Calculated properties

sinoite (disilicon dinitride oxide), -1% biaxial strain parallel to (100)
functional: GGA-PBEsol
remark: without LO-TO splitting
top zone-centre optical mode: 1055 1/cm

rocksalt titanium nitride (No. 225)
functional: PW91
remark: without LO-TO splitting
top zone-centre optical mode: 509 1/cm

trigonal Ni3RuSi2 (No. 164)
functional: PET-OMat-S (machine-learned potential)
remark: without LO-TO splitting
top zone-centre optical mode: 381 1/cm

Cs4HfSnCl12 (R-3m)
functional: PET-OMat-S (machine-learned potential)
remark: without LO-TO splitting
top zone-centre optical mode: 314 1/cm